HSE03 gives C6N4 (P21/c, No. 14) (at 4 GPa) a computed bandgap of 2.56 eV. PBEsol gives Fe2Pd7 (Fmmm, No. 69) (spins alternating (010) planes) a computed bandgap of 0.00 eV. r2SCAN predicts that SrMg2La (Fm-3m, No. 225) has a computed bandgap of 0.00 eV. HSE06+D3 predicts that C6H8FNTe2 (P41, No. 76) has a computed bandgap of 2.67 eV. HSE06 predicts that ZrTa3Pt2Ge4 (P1) has a computed bandgap of 0.00 eV. HSE06 predicts that Hg5PbS3Se3 (P3m1, No. 156) has a computed bandgap of 0.53 eV. PBEsol gives PdAl (Cmcm, No. 63) (on the lattice of AuAl) a computed bandgap of 0.00 eV. PBEsol gives MnNi5Ga6 (Immm, No. 71) (+2% biaxial strain in the (001) plane) (remark: not the ground state) a computed bandgap of 0.00 eV. HSE06 predicts that ilmenite-type ZnGeO3 (R-3, No. 148) (+3% shear strain between [1-100] and [0001]) has a computed bandgap of 4.41 eV. PBEsol gives Ba3GaO4F (I4/mcm, No. 140) a computed bandgap of 4.04 eV. HSE06+D3(BJ) gives ordered WTe1.75S0.25 (Pm, No. 6) (+1.5% biaxial strain in the (001) plane) a computed bandgap of 0.00 eV. HSEsol predicts that ZrTi2GeO8 (Cm) (at 10 GPa) has a computed bandgap of 4.05 eV. HSE06 gives Hg3Be2S5 (R3m) (-2% uniaxial strain along [0001]) a computed bandgap of 1.20 eV. r2SCAN gives Mg3Pd4Ga2 (P-3m1, No. 164) (-2.4% biaxial strain in the (0001) plane) a computed bandgap of 0.00 eV. r2SCAN+rVV10 gives NiRuCu3 (Imm2, No. 44) a computed bandgap of 0.00 eV. PBEsol predicts that Pt5CuAl4 (P4/mmm, No. 123) (on the lattice of Ni5CuAl4) has a computed bandgap of 0.00 eV. HISS predicts that FeCoSi (Pnma, No. 62) (at 10 GPa) has a computed bandgap of 0.00 eV. HSE06+D3(BJ) gives C24H12Br6 (P-1, No. 2) a computed bandgap of 1.86 eV. r2SCAN gives SrPdFeAs2 (F222, No. 22) (+1.6% uniaxial strain along [001]) a computed bandgap of 0.00 eV. evGW0@r2SCAN gives ordered Mg0.25Zn0.75S0.25Te0.75 (Amm2, No. 38) (+2% uniaxial strain along [100]) a computed bandgap of 1.78 eV. HSE06 predicts that MnRhNiIn (Pmmm) has a computed bandgap of 0.00 eV. r2SCAN predicts that Ir2PdSi2 (P4/mbm, No. 127) (on the lattice of Co2PdSi2) has a computed bandgap of 0.00 eV. r2SCAN0 predicts that C18H12P4 (P-1) has a computed bandgap of 2.12 eV. PBEsol+DMFT predicts that RuGaC (P21/m, No. 11) has a computed bandgap of 0.00 eV. PBEsol predicts that In3AlGa2P3Sb3 (P31m) (on the lattice of In3AlGa2As3Sb3) has a computed bandgap of 0.00 eV. HISS predicts that MnAu5 (Cmmm, No. 65) has a computed bandgap of 0.00 eV. PBEsol gives HfZr5C3N3 (Cm, No. 8) (-2.4% biaxial strain in the (001) plane) a computed bandgap of 0.00 eV. PBEsol gives In2Al2NAs3 (Pmm2, No. 25) (-2% uniaxial strain along [001]) a computed bandgap of 0.00 eV. HSEsol predicts that V2ZrCo3 (P4/mmm, No. 123) has a computed bandgap of 0.00 eV. r2SCAN+D3(BJ) predicts that C4H11NO2S (Pmn21, No. 31) has a computed bandgap of 6.70 eV. r2SCAN+D4 gives In3Ga3NP4As (P1, No. 1) a computed bandgap of 0.71 eV. optB88-vdW predicts that ordered Sn0.5Ge0.5Se (P-1, No. 2) has a computed bandgap of 0.00 eV.